We ran PBEsol on HSE06 geometries on Cu_Mg in B1 magnesium monoxide (charge +1, spin 1, about Oh symmetry, nucleus: Mg with 6 O at 2.07 to 2.21 Å, 4.24 Å from the atom with the most spin, mean of 6 alike) and found that its e²qQ/h for ²⁵Mg is 4.14 MHz and its N↑ − N↓ in the atom's Voronoi cell is 0.007 electrons.